When Sn substituting for Ir in Ca5Ir3O12 (space group P-62m) (1 in 6) is calculated with r2SCAN, the near-Fermi-level density of states (DOS, window half-width ≈ 0.4 eV) is 0.499 states/eV per atom.
We ran vdW-DF-cx on Ba3 Ga1 In2 Mg3 (space group P-62m, hexagonal) and found that its near-Fermi-level density of states (DOS, window half-width ≈ 0.4 eV) is 0.826 states/eV per atom.
When the Cu(Mg)⁰ defect in Au2 Cu1 Mg3 Y3 (space group P31m, trigonal) (27-atom host supercell) is calculated with HSEsol, the near-Fermi-level density of states (DOS, window half-width ≈ 0.4 eV) is 0.648 states/eV per atom.
When the Mo(Ta) defect in Au5 Ta1 (space group Amm2, orthorhombic) (substitution level 1/6) is calculated with HSE06, the near-Fermi-level density of states (DOS, window half-width ≈ 0.4 eV) is 0.408 states/eV per atom.
We ran r²SCAN+SOC on the Sn(Pt)⁰ defect (site 2 of 4) in Pt9 Sn1 Zr2 (space group P4/mmm, tetragonal) (24-atom host supercell) and found that its near-Fermi-level density of states (DOS, window half-width ≈ 0.4 eV) is 0.500 states/eV per atom.
We ran r2SCAN on Al1 Cu5 (space group P3m1, trigonal) and found that its near-Fermi-level density of states (DOS, window half-width ≈ 0.4 eV) is 0.294 states/eV per atom.
When the O(N) defect (site 1 of 7) in Hf3 N7 Ti4 (space group R3m, rhombohedral) (O doping level: 14.3%) is calculated with HISS, the near-Fermi-level density of states (DOS, window half-width ≈ 0.4 eV) is 0.319 states/eV per atom.
When Ag1 Au3 Pd4 Pt1 (space group Imm2, orthorhombic) is calculated with PBEsol, the near-Fermi-level density of states (DOS, window half-width ≈ 0.4 eV) is 0.865 states/eV per atom and the formation energy referenced to the I4/mmm phases of PtPd₄Ag₄ and PtPd₄Au₄ is -7.052 meV atom⁻¹.
We ran PBEsol on Bi substituting for Cu in Ca2CuO3 (space group Immm) (20% Bi) and found that its near-Fermi-level density of states (DOS, window half-width ≈ 0.4 eV) is 0.161 states/eV per atom.
We ran r²SCAN+rVV10 on the V(Zn)⁰ defect (site 1 of 3) in Au1 Pd4 Zn5 (space group P4/mmm, tetragonal) (40-atom host supercell) and found that its near-Fermi-level density of states (DOS, window half-width ≈ 0.4 eV) is 0.253 states/eV per atom.
When Ba substituting for Sr (site 1 of 2) in Sr2Cu (space group Pnma) (1 in 16) is calculated with r²SCAN+SOC, the near-Fermi-level density of states (DOS, window half-width ≈ 0.4 eV) is 0.839 states/eV per atom.
We ran HSE06+D3(BJ) on As substituting for Te (site 1 of 2) in Pt4S3Se3Te2 (space group P1) (1 in 4) and found that its near-Fermi-level density of states (DOS, window half-width ≈ 0.4 eV) is 0.173 states/eV per atom.
When the V(Nb)⁰ defect in B4 Nb1 Ti2 (space group Immm, orthorhombic) (35-atom host supercell) is calculated with PBEsol, the near-Fermi-level density of states (DOS, window half-width ≈ 0.4 eV) is 0.414 states/eV per atom.
When YScCu (space group P4/nmm) is calculated with BLYP, the near-Fermi-level density of states (DOS, window half-width ≈ 0.4 eV) is 1.155 states/eV per atom.
We ran r2SCAN on the Ni(Cu) defect in Cu2 Pt7 (space group P-31m, trigonal) (substitution level 1/6) (remark: doubtful) and found that its near-Fermi-level density of states (DOS, window half-width ≈ 0.4 eV) is 0.992 states/eV per atom, its total magnetization of the cell is 2.11 μB and its largest atomic spin magnetic moment is 1.267 μB.
We ran r²SCAN+SOC on the Hᵢ⁰ defect in Ag1 Au1 Ca6 (space group I4/mmm, tetragonal) (32-atom host supercell) and found that its near-Fermi-level density of states (DOS, window half-width ≈ 0.4 eV) is 0.798 states/eV per atom.
When Au3 Cu2 Zr3 (space group P-62m, hexagonal) is calculated with HSE06, the near-Fermi-level density of states (DOS, window half-width ≈ 0.4 eV) is 0.692 states/eV per atom.
We ran PBEsol on the Tl(P)⁰ defect in P1 Pt5 Tl1 (space group P4/mmm, tetragonal) (28-atom host supercell) and found that its near-Fermi-level density of states (DOS, window half-width ≈ 0.4 eV) is 0.360 states/eV per atom.
When the V(Ti)⁰ defect in Cu2 O1 Ti3 (space group P4₁32, cubic) (24-atom host supercell) is calculated with LDA, the near-Fermi-level density of states (DOS, window half-width ≈ 0.4 eV) is 0.938 states/eV per atom.
When the Ge(Ga)⁰ defect (site 2 of 3) in Ba4 Ga3 Ge1 (space group Pmm2, orthorhombic) (32-atom host supercell) is calculated with HSE06, the near-Fermi-level density of states (DOS, window half-width ≈ 0.4 eV) is 0.648 states/eV per atom.
When Rh3 S8 (space group R-3, rhombohedral) is calculated with PBEsol, the near-Fermi-level density of states (DOS, window half-width ≈ 0.4 eV) is 0.360 states/eV per atom.
When body-centered cubic molybdenum is calculated with r2SCAN, the near-Fermi-level density of states (DOS, window half-width ≈ 0.4 eV) is 0.582 states/eV per atom.
When the Pb(Al) defect in Al1 Bi1 S2 (space group C2/m, monoclinic) (substitution level 1/8) is calculated with r2SCAN (remark: doubtful), the near-Fermi-level density of states (DOS, window half-width ≈ 0.4 eV) is 0.157 states/eV per atom.
We ran HSEsol on Cu4 Mg1 P2 (space group P4₂/mnm, tetragonal) and found that its near-Fermi-level density of states (DOS, window half-width ≈ 0.4 eV) is 0.094 states/eV per atom.